Simulation summary

the study of adsorption in HSE06+D4 (starting from r2SCAN's structures) run on NiCuSb2(10-10) slab (P-3m1, #164) finished: HSE06+D4 adsorption energy of nitrogen = 2.17 eV